Simulation summary

| formula | case | functional | remark | result |
|---|---|---|---|---|
| isolated slab with 8 metal-atom layers built from bulk ferroelectric Pca21 Hf₀.₅Zr₀.₅O₂ in the (101) orientation | polar axis c, Hf and Zr in alternate planes, with 5 H2O taken up on each face per 37 Å² cell | one-shot HSE06 on r2SCAN+rVV10 orbitals and geometries | not checked against measurements; some molecules are loosely bound and turn easily; sensitive to the arrangement of H; the k-mesh can miss a band edge | ionisation energy (polarization's positive face) 4.70 eV; ionisation energy (polarization's negative face) 8.43 eV; electron affinity (polarization's positive face) 0.61 eV; electron affinity (polarization's negative face) 4.33 eV; computed band gap (counting any surface states) 4.09 eV |
| a free-standing (010) film of 8 cation layers cut from polar orthorhombic (Pca21) HfO2 | polar axis c, with 2 H2O taken up on each face per 26 Å² cell | HSE06 on r2SCAN+rVV10 geometries | this method missed its lab check; sensitive to the arrangement of H; the k-mesh can miss a band edge | ionisation energy (from the bulk band edge, mean of both faces) 8.05 eV |
| slab model of the monoclinic ZrO₂ (100) surface (P21/c, free-standing, 6 cation layers) | with 2 H2O taken up on each face per 28 Å² cell | HSE06 on r2SCAN+rVV10 geometries | not checked against measurements; sensitive to the arrangement of H; the k-mesh can miss a band edge | ionisation energy (mean of both faces) 7.56 eV; electron affinity (mean of both faces) 2.19 eV; computed band gap (counting any surface states) 5.38 eV |
| free-standing brookite TiO₂(001) slab with 6 cation layers | indexed on a 9.2 × 5.4 × 5.1 Å cell, with 1 H2O taken up on each face per 50 Å² cell | r2SCAN+rVV10 | the same calculation in HSE06 missed its lab check; sensitive to the arrangement of H; the k-mesh can miss a band edge | ionisation energy (from the bulk band edge, mean of both faces) 7.56 eV |
| freestanding (10-10)-oriented film of wurtzite ZnO (P63mc, 6 cation layers thick) | 2×1 cell, with 1 × (O replaced by 2 Cl) on each face per 34 Å² cell | one-shot HSE06 on r2SCAN+rVV10 orbitals and geometries | this method missed its lab check; the k-mesh can miss a band edge | ionisation energy (from the bulk band edge, mean of both faces) 8.21 eV |